Simulation summary

zircon-type lutetium orthovanadate [I4<sub>1</sub>/amd, #141], (1 0 0) slab, against: water
functional: band alignment in DD-RSH-CAM (as a correction to r2SCAN)
CBM energy above the H⁺/H₂ level at pH 7 (DD-RSH-CAM): 0.28 eV
DD-RSH-CAM driving force for water oxidation at pH 7: 4.48 eV
limiting driving force for water splitting at pH 7 (DD-RSH-CAM): 0.28 eV